PBEsol gives Ti₂VC₂N in I4mm, No. 107 an elastic modulus C33 of 576.2 GPa, an elastic modulus C44 of 192.5 GPa, a directionally averaged bare plasma frequency of 5.085 eV, a free-carrier plasma energy in the ab plane of 5.443 eV, an intraband plasma frequency ωp (E ∥ c) of 4.282 eV and a ρ0λ averaged over transport directions of 9.279 10⁻¹⁶ Ω m².

PBEsol predicts that calcite-type GaBO₃ in R3̄c, No. 167 has an elastic modulus C33 of 272.0 GPa, an elastic modulus C44 of 85.91 GPa, a Poisson's ratio (Voigt–Reuss–Hill average) of 0.275, a longitudinal sound velocity vl (polycrystalline) of 8.349 km/s, a transverse elastic wave velocity in the polycrystal of 4.652 km/s and a ΘD (elastic) of 752.1 K.

PBEsol predicts that SrRu2P2 in I4/mmm has an elastic modulus C33 of 81.90 GPa, an elastic modulus C44 of 42.08 GPa, a Poisson's ratio (Voigt–Reuss–Hill average) of 0.240, a longitudinal sound velocity vl (polycrystalline) of 5.146 km/s, a transverse elastic wave velocity in the polycrystal of 3.009 km/s and a ΘD (elastic) of 380.6 K.

PBEsol predicts that In4P3As in R3m has an elastic modulus C33 of 119.0 GPa, an elastic modulus C44 of 26.91 GPa, a Poisson's ratio (Voigt–Reuss–Hill average) of 0.291, an estimated Vickers hardness (empirical correlation) of 4.659 GPa, a longitudinal sound velocity vl (polycrystalline) of 4.584 km/s and a transverse elastic wave velocity in the polycrystal of 2.486 km/s.

PBEsol predicts that KYS2 in R-3m has an elastic modulus C33 of 77.52 GPa, an elastic modulus C44 of 28.96 GPa, a Poisson's ratio (Voigt–Reuss–Hill average) of 0.236, a longitudinal sound velocity vl (polycrystalline) of 5.237 km/s, a transverse elastic wave velocity in the polycrystal of 3.077 km/s and a ΘD (elastic) of 347.4 K.

PBEsol predicts that ScYAlN₃ in P3m1, No. 156 has an elastic modulus C33 of 428.9 GPa, an elastic modulus C44 of 124.9 GPa, a Poisson's ratio (Voigt–Reuss–Hill average) of 0.248, a longitudinal sound velocity vl (polycrystalline) of 8.570 km/s, a transverse elastic wave velocity in the polycrystal of 4.960 km/s and a ΘD (elastic) of 731.6 K.

PBEsol gives TaSi₂C₃ in P3m1, No. 156 an elastic modulus C33 of 435.6 GPa, an elastic modulus C44 of 54.54 GPa, a directionally averaged bare plasma frequency of 2.764 eV, a free-carrier plasma energy in the ab plane of 2.647 eV, an intraband plasma frequency ωp (E ∥ c) of 2.984 eV and a ρ0λ averaged over transport directions of 19.04 10⁻¹⁶ Ω m².

LDA gives tetragonal TiH₂ an elastic modulus C33 of 157.4 GPa, an elastic modulus C44 of 17.55 GPa, a Poisson's ratio (Voigt–Reuss–Hill average) of 0.444, a longitudinal sound velocity vl (polycrystalline) of 6.708 km/s, a transverse elastic wave velocity in the polycrystal of 2.122 km/s and a ΘD (elastic) of 379.4 K.

PBEsol gives Sc₂GaN₃ in I4/mmm, No. 139 an elastic modulus C33 of 370.0 GPa, an elastic modulus C44 of 154.8 GPa, a Poisson's ratio (Voigt–Reuss–Hill average) of 0.220, a longitudinal sound velocity vl (polycrystalline) of 8.796 km/s, a transverse elastic wave velocity in the polycrystal of 5.270 km/s and a ΘD (elastic) of 788.6 K.

PBEsol predicts that GaAlP2 in P3m1 (-2% uniaxial strain along [0001]) has an elastic modulus C33 of 185.7 GPa, an elastic modulus C44 of 38.79 GPa, a strain energy of 4.258 meV/atom, a uniaxial tensile stress (negative in compression) of -3.344 GPa, a Poisson's ratio (Voigt–Reuss–Hill average) of 0.277 and a longitudinal sound velocity vl (polycrystalline) of 6.831 km/s.

PBEsol gives wurtzite ZnSe an elastic modulus C33 of 124.3 GPa, an elastic modulus C44 of 23.41 GPa, a Poisson's ratio (Voigt–Reuss–Hill average) of 0.312, a longitudinal sound velocity vl (polycrystalline) of 4.391 km/s, a transverse elastic wave velocity in the polycrystal of 2.295 km/s and a ΘD (elastic) of 271.1 K. When ZnSe (F-43m) is measured, the Poisson's ratio is 0.29, the longitudinal speed of sound is 4.37 km/s, the transverse speed of sound is 2.46 km/s and the Debye temperature is 275 K (low-temperature limit).

PBEsol gives NaInO2 in R-3m (-1.5% uniaxial strain along [0001]) an elastic modulus C33 of 149.6 GPa, an elastic modulus C44 of 49.17 GPa, a strain energy of 1.335 meV/atom, a uniaxial tensile stress (negative in compression) of -2.009 GPa, a Poisson's ratio (Voigt–Reuss–Hill average) of 0.254 and a longitudinal sound velocity vl (polycrystalline) of 5.695 km/s.

PBEsol predicts that ordered Cd₀.₅Zn₀.₅Te in P4̄m2, No. 115 has an elastic modulus C33 of 61.92 GPa, an elastic modulus C44 of 23.82 GPa, a Poisson's ratio (Voigt–Reuss–Hill average) of 0.325, a longitudinal sound velocity vl (polycrystalline) of 3.461 km/s, a transverse elastic wave velocity in the polycrystal of 1.762 km/s and a ΘD (elastic) of 187.1 K.

PBEsol predicts that ordered In₀.₅Ga₀.₅N in P4̄m2, No. 115 (under uniaxial strain of +2.4% in the [001] direction) has an elastic modulus C33 of 232.4 GPa, an elastic modulus C44 of 102.9 GPa, a strain energy of 2.816 meV/atom, a Poisson's ratio (Voigt–Reuss–Hill average) of 0.296, a longitudinal sound velocity vl (polycrystalline) of 6.176 km/s and a transverse elastic wave velocity in the polycrystal of 3.326 km/s.

LDA gives BaMg2Sb2 in P-3m1 (on the lattice of BaMg2Bi2) an elastic modulus C33 of 62.70 GPa, an elastic modulus C44 of 27.17 GPa, a Poisson's ratio (Voigt–Reuss–Hill average) of 0.200, a longitudinal sound velocity vl (polycrystalline) of 3.895 km/s, a transverse elastic wave velocity in the polycrystal of 2.385 km/s and a ΘD (elastic) of 246.0 K.

PBEsol gives Ti₄CN₂ in I4/mmm, No. 139 an elastic modulus C33 of 435.8 GPa, an elastic modulus C44 of 136.9 GPa, a Poisson's ratio (Voigt–Reuss–Hill average) of 0.261, a longitudinal sound velocity vl (polycrystalline) of 9.092 km/s, a transverse elastic wave velocity in the polycrystal of 5.174 km/s and a ΘD (elastic) of 775.4 K.